Simulation summary

Crystal	Space group	Case	Functional	Remark	Surface energy per unit area [J m-2]
Sc₃As₂S(010)	Immm	-	r2SCAN+rVV10	-	0.88
Ba₃IrN₃(20-21)	P6₃/m	-	r2SCAN+rVV10	-	0.74
Co₂Al₂Si(01-11)	P-3m1	without spin polarization	r2SCAN	-	1.99
SrPtGe	P213	(502) surface	r2SCAN+rVV10	perhaps lowered by a distortion	1.19
La₂RhAu(10-1)	P2₁/m	-	r2SCAN	-	0.86
Cu₈Ga(301)	I4/mmm	-	r2SCAN	-	1.44
Y₂Pt(011)	Pnma	-	r2SCAN	-	1.19
Ti₃Pt(321)	Pm-3n	-	r2SCAN	-	2.22
zinc chromate(011)	Cmcm	without spin polarization	r2SCAN	-	0.42
chalcopyrite cadmium germanium phosphide(110)	I-42d	-	r2SCAN+rVV10	-	0.85
TiTa2O6	P-1	(-211) surface	r2SCAN	perhaps lowered by a distortion	1.45
Ag₂CdZn₃Ga₂Se₈(010)	P1	-	r2SCAN	-	0.33
orthorhombic platinum silicide(210)	-	-	r2SCAN	-	1.32
Bi3SbTe2	C2/c	(110) surface	r2SCAN+rVV10	-	0.28
AlI₃Cl₄(102)	Pmn2₁	-	r2SCAN+rVV10	may be polar	0.16
V3Fe	Pm-3n	(100) surface, no spin	PBEsol	-	3.28
Mn3Pd7	C2/m	(10-1) surface	r2SCAN+rVV10	-	2.13
lanthanum cobalt manganite(211)	C2/m	-	r2SCAN	-	1.22
BiMn₂O₆(0001)	P-31m	-	r2SCAN	-	0.80
ErThCo(001)	P2₁/m	without spin polarization	r2SCAN	-	0.68
HoFe₂Si₂(001)	I4/mmm	-	r2SCAN	-	2.04
CuFeO3	R-3	(2-1-13) surface	r2SCAN+U	perhaps lowered by a distortion	1.53
Zn₃MnS₄(11-20)	P3m1	-	r2SCAN+U	-	0.51
Li₂BaPb₃(30-31)	P6/mmm	-	PBEsol	-	0.52